Computed values

At the r2SCAN level, Zn3Ga10Ge3P16 in P-43n shows a D_calc of 4.14 g/cm3, a signed distance to the hull of all other phases (positive above) of 1 meV atom⁻¹ and a cohesive energy of 3.52 eV atom⁻¹.
At the r2SCAN level, TcTi11Pb12O35Cl in No. 99 shows a V/N of 13.9 Å3/atom.
At the SCAN level, MnZnCa2O5 in No. 46 shows an E_form of -2.54 eV atom⁻¹.
At the LDA against the same mixture relaxed again level, Ba2La2Cu5Au in P-3m1 (compare: mixture) shows a LDA energy relative to the mixture of competing phases of 28 meV atom⁻¹.
At the r2SCAN level, Ti5Tc4Co2 in Cmcm shows a shear modulus of elasticity of 100 GPa and a modulus of elasticity in tension of 258 GPa.
According to r2SCAN, a dilute Cu solute in Ti4C3N in Pm-3m has a Cu solution energy E_sol of 2.60 eV, an enthalpy of solution of Cu at saturation of 2.60 eV, a relaxation volume of the Cu solute of 10.7 Å3 and a heat of solution at saturation minus that from the element of 0.00 eV.
According to r2SCAN, Zn7Hg3Si10As20 in No. 5 has a theoretical minimum direct band gap of 1.18 eV.
At the r2SCAN level, Pt6Cu2Be in P-31m shows a D_calc of 17.33 g/cm3, a signed distance to the hull of all other phases (positive above) of 86 meV atom⁻¹, a cohesive energy of 5.29 eV atom⁻¹ and a Fermi-level density of states of 0.67 per eV per atom.
At the r2SCAN level, the (100) surface of Ca5MgHfO8 in Immm shows a γ_surf of 1.36 J/m^2.
At the RPBE level, In3Pt2 in No. 164 (face: (1 1 0)) (remark: on (11−20)) shows a potential of zero charge (RPBE) of -0.54 V and a RPBE electric double-layer capacitance of 17.4 μF/cm².
Experimentally, IrAs2 (P21/c) has an optical gap of 1.0 eV (298 K, approximate). At the HSE06 level, IrAs2 in P2/c shows a theoretical band-gap energy of 0.73 eV.
At the r2SCAN level, AlSc2Rb2CsF12 in No. 2 shows a D_calc of 3.48 g/cm3, a signed distance to the hull of all other phases (positive above) of 19 meV atom⁻¹ and a cohesive energy of 5.14 eV atom⁻¹.
According to HSE06, In5Li2As3Te4 in No. 119 has a theoretical band-gap energy of 1.16 eV.
At the r2SCAN level, the (110) surface of AuAg2Ti in No. 129 shows a γ_surf of 1.26 J/m^2.
At the r2SCAN level, CoPt8 in I4/mmm shows a K_0 of 260 GPa.
At the HSE06 level, MgPm31N31S in No. 107 (remark: 4f levels left out) shows a theoretical band-gap energy of 0.80 eV.
According to r2SCAN, Nb4Hf4Ba6O19 in No. 139 has a D_calc of 7.65 g/cm3, a signed distance to the hull of all other phases (positive above) of 23 meV atom⁻¹, a cohesive energy of 6.84 eV atom⁻¹ and a Fermi-level density of states of 0.07 per eV per atom.
At the r2SCAN level, Be7Pd9Mg2 in No. 65 shows a total magnetic moment per atom of 0.00 μB/atom.
According to r2SCAN, Sn5Al3Be3Ir5Os3Ta8 in No. 160 has a shear modulus of elasticity of 76 GPa and a modulus of elasticity in tension of 202 GPa.
At the r2SCAN+rVV10 level, Ti2CBi2 in No. 164 shows a K_0 of 66 GPa.
According to r2SCAN, the (01-15) surface of Zr3SrN4 in No. 166 has a γ_surf of 1.44 J/m^2.
According to r2SCAN+rVV10, layered hexagonal MoMgN2 has a total magnetic moment per atom of 0.00 μB/atom.
At the HSE06 level, La3AsSe3 in No. 161 shows a theoretical minimum direct band gap of 1.43 eV and a theoretical band gap with SOC of 1.35 eV.
According to r2SCAN, Au4YCs in No. 191 has a surface energy for the energetically favored orientation and termination of 0.18 J/m^2 and a work function of the most stable termination of the lowest-energy surface of 1.99 eV.
At the HSE06 level, SrSi(BO3)2 in R-3 shows a theoretical band-gap energy of 7.51 eV.
At the r2SCAN level, Hf8CN4 in No. 166 shows a shear modulus of elasticity of 104 GPa and a modulus of elasticity in tension of 267 GPa.
At the r2SCAN, with a whole hole level, PbSc2YN in No. 123 (element: N, hole: whole) (remark: may be 1 to 2 eV off in a magnet with no gap) shows a first inflection point of the N K-edge with a full core hole of 396.9 eV, a position of the lowest-energy peak in the nitrogen K-edge X-ray absorption spectrum calculated with a full 1s core hole of 397.6 eV and a position of the nitrogen K-edge absorption maximum in the full core-hole (FCH) approximation of 401.4 eV.
According to r2SCAN+U, FeNi8Ca9O18 in No. 12 has a K_0 of 154 GPa.
According to r2SCAN, TlIO3 in No. 160 has a hole self-trapping energy of 0.61 eV and a self-trapped hole level depth of 1.91 eV.
According to r2SCAN+rVV10, Li4MgSiTe4I2 in C222 has a shear modulus of elasticity of 9 GPa and a modulus of elasticity in tension of 25 GPa.
At the PBEsol level, Ti2ScO4 in No. 65 shows a total magnetic moment per atom of 0.00 μB/atom.
At the r2SCAN level, the (001) surface of BaSc2Te4 in Cmcm shows a γ_surf of 0.43 J/m^2.